Simulation summary

HfZrTi2O8 [C222] by HSE06 hybrid DFT (remark: doubtful: it includes the strain energy of another functional's geometry) -> mixing energy relative to HfTiO4 and ZrTiO4 in the I-4m2 structure 0.589 meV/atom